DFT results

We ran rev-vdW-DF2 on lone cesium adatom on suspended monolayer 1H-TaS₂ with one oxygen dopant replacing an S atom of the upper face (landing site when arriving from above) and found that its q_Bader(Cs) is 0.90 e, its site-projected moment of Cs (Hirshfeld scheme) is 0.00 μ_B, its total magnetisation is 0.0 μ_B, its shortest cesium–oxygen distance is 2.78 Å and its shortest cesium–tantalum distance is 4.21 Å.